PBEsol (partly with r2SCAN force constants) + T-matrix and Boltzmann transport gives a W-for-Si substitution in 4H-SiC (4H phase, 1×10²⁰ defects/cm³ on Si k sites, +1 charge state, spin moment 1 μB each, excluding scattering by free carriers) (remark: the same calculation in r2SCAN missed its lab check on dopants that give free carriers; the defect's scattering is probably a little low; leaves out scattering by the defect's spin or reorientation; rough, as its electronic state depends on the k-points; the force constants are rough; sensitive to a small gap between the defect's levels) a lattice thermal conductivity perpendicular to the c axis at room temperature of 95.7 W m⁻¹ K⁻¹ and a κL ∥ c at room temperature of 83.7 W m⁻¹ K⁻¹.

r2SCAN+rVV10 gives N2H4(ads) on bare monoclinic-phase HfO2(001) (adsorbed as the whole molecule, 0.95 per square nanometre) (remark: the surface is metastable, as it has a lower form) a substrate deformation energy E_def,sub of 0.51 eV, a deformation energy of the adsorbate of 0.06 eV, an adsorbate-surface interaction energy relative to the deformed fragments of -2.70 eV, an E_ads,nl (nonlocal dispersion part of the adsorption energy) of -0.27 eV, a ΔE_ZPE on adsorption of 0.13 eV and a highest harmonic vibrational frequency of the adsorbate of 3499 cm⁻¹.

HSE06 ΔSCF on r2SCAN geometries predicts that an O atom (neighbours Ga at 1.83 Å (which has 5 O), Ga at 1.86 Å (4 O), Ga at 1.92 Å (4 O); 2.37 Å from the defect) at an O vacancy holding one H (charge -1; as H on metal; the missing O was bonded to 2 Ga and 1 Zn; nearest metals Ga at 1.4 Å, Ga at 1.8 Å, Zn at 2.8 Å, Ga at 3.2 Å and Ga at 3.3 Å) in a-Ga-Zn-O (cation ratio Ga:Zn = 5:1) (remark: not checked against measurements; a learned potential made the glass; metals trap two of the electrons; without the cell's charged background, about 0.2 eV higher per unit of positive charge) has an EB(O 1s) − ⟨EB(O 1s, defect-free film)⟩ of -0.21 eV.

r²SCAN gives an O atom (bonded to 2 Ga and 1 Zn; 3.85 Å from the defect) at interstitial H (charge -1; as a hydroxyl; nearest metals Ga at 2.4 Å, Zn at 2.4 Å, In at 2.5 Å, In at 2.8 Å and Ga at 3.3 Å) in a-InGaZnO4 model prepared by cooling at 3 K/ps (remark: not checked against measurements; a learned potential made the glass; it may ionize in a larger cell; metals trap two of the electrons, and in HSE06 such forms are almost never as stable as charge +1; includes a lasting rearrangement of the glass; without the cell's charged background, about 0.2 eV higher per unit of positive charge; with the core hole its sign may differ) an initial-state oxygen 1s core-electron binding energy minus its mean value in the film without defects of -0.03 eV and an initial-state contribution to the O 1s binding energy shift, referenced to the same atom with no defect present of -0.07 eV.

r2SCAN on r2SCAN+rVV10 geometries gives N in place of O at the 180° domain wall on (010) in polar orthorhombic (Pca21) HfO2 (with the tetragonal pattern kept and the polar layers in register, at +1% biaxial strain across the polar axis, charge -1, defect at (0.25, 0.75, 0.25) of the non-polar parent's cell, 3-fold O site, one defect per 53 Å² of wall, wall moving with oxygen staying in its cation tetrahedron) (remark: not checked against measurements) an Eb of the pristine domain wall (same wall area) of 0.330 eV.

HSE06 predicts that a pair made of a substitutional Te dopant and a substitutional Te dopant in diamond cubic Si (ground-state structure at each charge state q) has a minimum principal component of the elastic dipole tensor for q = 0 (positive = expansive) of 13.4 eV, an intermediate eigenvalue of the elastic dipole tensor in charge state 0 (positive for lattice expansion) of 13.4 eV and a P1 in the 0 charge state (elastic dipole principal values ordered P1 ≥ P2 ≥ P3, positive for dilatation of the crystal) of 13.7 eV.

HSE06 gives Hg on Al's site in α-Al2O3 (R-3c) (net spin 2 μB at charge +1 and 1 μB at charge 0) (remark: such barriers missed their lab check, and real ones can be far lower) a classical activation energy for hole capture at charge 0, from the CC diagram of 0.12 eV and a Marcus-theory energy barrier to hole capture, initial charge 0 of 0.08 eV.

PBE0-D3(BJ)/SMD//B3LYP-D4 predicts that the NH3-assisted hydrolysis of the Ge–H bond in GeH3-H in aqueous solution (with 3 extra water molecules treated explicitly, 1 mol L⁻¹ etchant, direct pathway involving no adduct) (remark: this method missed its lab check; the change with temperature is unreliable; ωB97M-V's barriers for Ge and SiGe are far above those from measured etch rates) has a log10 of the Eyring rate constant per bond (s⁻¹) at 80 °C and 1 M etchant of -8.6.